Simulation summary

At the PBE level, ordered Ge$_{0.25}$Si$_{0.75}$ [No. 42] (-1% biaxial strain parallel to (100)) shows a unit cell dimension a of 3.932 Å, a b-axis lattice constant of 9.437 Å, a lattice parameter c of 9.552 Å, a crystal density of 2.940 g/cm^3, a mean nearest-neighbour distance of 2.374 Å and a minimum first-shell distance around Ge of 2.401 Å. According to PBEsol, CaSO$_{4}$ [No. 216] (pressurized to 2 GPa) has a unit cell dimension a of 8.359 Å, a crystal density of 1.548 g/cm^3, a mean nearest-neighbour distance of 1.587 Å, a minimum first-shell distance around Ca of 2.144 Å, a longest center-to-vertex distance in the Ca coordination polyhedron of 2.144 Å and a relative volume change of -3.703 %. When CaSO4 (Cmcm) at ambient pressure is measured, the density is 3 g/cm³ (298 K). According to PBEsol, Ru$_{2}$CuNi [No. 47] has a unit cell dimension a of 2.564 Å, a b-axis lattice constant of 3.733 Å, a lattice parameter c of 5.113 Å, a crystal density of 11.01 g/cm^3, a mean nearest-neighbour distance of 2.535 Å and a minimum first-shell distance around Cu of 2.557 Å. According to PBE, Ni$_{3}$Zn$_{2}$Al [No. 123] (uniaxial strain ∥ [110]: -1.2%) has a unit cell dimension a of 2.756 Å, a lattice parameter c of 9.563 Å, a crystal density of 7.631 g/cm^3, a mean nearest-neighbour distance of 2.496 Å, a minimum first-shell distance around Al of 2.472 Å and a longest center-to-vertex distance in the Al coordination polyhedron of 2.756 Å. At the r2SCAN level, BaAl$_{2}$HfO$_{6}$ [No. 123] (pressurized to 1.5 GPa) shows a unit cell dimension a of 3.727 Å, a crystal density of 7.507 g/cm^3, a mean nearest-neighbour distance of 1.986 Å and an average distance from the Hf site to its 12 nearest neighbors of 2.500 Å. According to r2SCAN, ordered InAs$_{0.5}$P$_{0.5}$ [No. 156] (-1% biaxial strain parallel to (0001)) has a unit cell dimension a of 4.195 Å, a lattice parameter c of 7.002 Å, a crystal density of 5.220 g/cm^3, a mean nearest-neighbour distance of 2.573 Å, a minimum first-shell distance around P of 2.562 Å and a longest center-to-vertex distance in the P coordination polyhedron of 2.564 Å. According to r2SCAN, Cd$_{3}$BiNAs$_{2}$ [No. 187] (pressurized to 4.5 GPa) has a unit cell dimension a of 4.290 Å, a lattice parameter c of 10.89 Å, a crystal density of 6.794 g/cm^3, a mean nearest-neighbour distance of 2.424 Å, a minimum first-shell distance around N of 2.376 Å and a longest center-to-vertex distance in the N coordination polyhedron of 2.477 Å. At the PBE level, Ba2ZrTiO6 [P4/mmm] (at 8 GPa) shows a unit cell dimension a of 5.727 Å, a lattice parameter c of 4.084 Å, a crystal density of 6.317 g/cm^3 and a mean nearest-neighbour distance of 2.166 Å.